Simulation summary

Compound; Method; Remark; Hopping diffusion barrier E_hop along the lowest-barrier direction [eV]
N adatom on Pt(100); RPBE; the same calculation in r2SCAN+rVV10 missed its lab check on barriers; 0.271
single Fe adatom on a MoSe2 monolayer; r²SCAN+rVV10; "this method missed its lab check on barriers; assumes that the spin changes freely along the path"; 0.611